Compound & Space group & Method & DOS at EF [per eV per atom] \\
\hline
rhombohedral Cr3GeW2 & R-3m, No. 166 & DFT (r2SCAN) & 0.79 \\
tetragonal Co2FeNRh & P4/mmm, No. 123 & DFT (r2SCAN) & 0.60 \\
Ti4InPN2 & P-6m2 & DFT (r2SCAN) & 0.41 \\
monoclinic Te4Y3 & C2/m, No. 12 & r2SCAN+rVV10 & 0.31 \\
cubic Ni6PSc12 & Im-3, No. 204 & DFT (r2SCAN) & 0.87 \\
cubic Cu7Hf6Zn16 & Fm-3m, No. 225 & DFT (r2SCAN) & 0.46 \\
orthorhombic Cu5Y6 & Immm, No. 71 & DFT (r2SCAN) & 0.68 \\
tetragonal CuSe4SrTe2 & I-42m, No. 121 & r2SCAN+rVV10 & 0.42 \\
tetragonal Al8Fe4Sc & I4/mmm, No. 139 & DFT (r2SCAN) & 0.45 \\
rhombohedral CsHIn & R-3m, No. 166 & r2SCAN+rVV10 & 0.020 \\
cubic Ba2InO6Rh & Fm-3m, No. 225 & DFT (r2SCAN) & 0.41 \\
monoclinic Au2PdTa & P21/m, No. 11 & DFT (r2SCAN) & 0.46 \\
monoclinic Au2In3Sr & C2/m, No. 12 & DFT (r2SCAN) & 0.36 \\
trigonal Fe2P2Ti & P-3m1, No. 164 & DFT (r2SCAN) & 0.65 \\
orthorhombic Ca3Ga3Si2 & Cmcm, No. 63 & DFT (r2SCAN) & 0.31 \\
orthorhombic Fe2Pd5Zn & Pbam, No. 55 & DFT (r2SCAN) & 0.39 \\